Calculated properties

Sn4S7Se (Pm, No. 6), neutral Vac_{S} defect (site 4 of 7), 24-site supercell | PBE+D3 | calculated widest gap near the Fermi level: 0.300 eV | calculated gap between filled and empty levels: 0.300 eV